Simulation summary

- amorphous SiO2 with 4.1 OH/nm², band of the bend of OH bonded to Hf and Si (mixed with the Si-O stretch of OH bonded to Si; one mode per cell) at the reacting site before the step O-H* + O-Hf(OMe)3* → (O)2Hf(OMe)2* + MeOH (earlier: Hf(OMe)4 monomer binds at O-H and loses OMe as MeOH), cell covering 1.5 square nanometres: r²SCAN+rVV10 (remark: one small patch, and a learned potential made the glass) weight of the assigned motion in the band 58 %
- gallium mononitride (GaN), Fe–Sc complex (Fe(Ga)–Sc(Ga)), spin-5/2 center with charge 0 and roughly C1 symmetry: DD-PBE0 on HSE06 geometries total spin-up minus spin-down population of the Fe atoms 4.05 electrons, total spin-up minus spin-down population of the Ga atoms 0.12 electrons, total spin-up minus spin-down population of the N atoms 0.81 electrons, total spin-up minus spin-down population of the Sc atoms 0.03 electrons
- Hf single atom + V_Se(top) in free-standing 1T-HfSe2 monolayer: HSE06+rVV10 on r²SCAN+rVV10 geometries (remark: the same calculation in r2SCAN+rVV10 missed its lab check; a site away from the opening is lower) E_sheet + E_free atom − E_sheet+atom at the most stable site 5.01 eV, energy at the most stable site relative to an adatom on the pristine sheet -0.51 eV
- the reaction TiCpCl3* → TiCl3* + (Cp)* on Si-terminated C54-TiSi2(111) precovered with 8.8 Si per nm², 1.36 nm² cell: rev-vdW-DF2 (remark: this method missed its lab check on clean surfaces' barriers) E_a from the adsorbed reactant 1.58 eV, transition-state energy relative to the gas-phase reactant 1.00 eV